Calculated properties

optB88-vdW//r2SCAN+rVV10 run on TiN (100), bare, MoO2Cl2 adsorbed on a full inhibitor layer of 1-octanethiol (bound by OctSH → C8H17S* + ½ H2; 5.6 per nm²), less one molecule per cell,, cell footprint 1.78 nm² (remark: not checked against measurements; the adsorbed precursor has a lower state, perhaps behind a barrier; the reference layer relaxed to a lower form) finished: adsorption energy of the intact molecule, negative when bound = -0.56 eV
transition-state theory on optB88-vdW//r2SCAN+rVV10 run on clean cobalt (0001) surface, tris(acetylacetonato)ruthenium adsorbed, cell footprint 1.47 nm² (remark: not checked against measurements; crowded by its periodic images; the adsorbed molecule has a nearly broken bond) finished: Arrhenius Ea for molecular desorption at 250 °C = 2.39 eV, log10 of the molecular desorption rate constant in s⁻¹ at 150 °C = -6.6, log10 of the molecular desorption rate constant in s⁻¹ at 250 °C = -1.1, log10 of the molecular desorption rate constant in s⁻¹ at 350 °C = 2.6, log10 of the molecular desorption rate constant in s⁻¹ at 450 °C = 5.2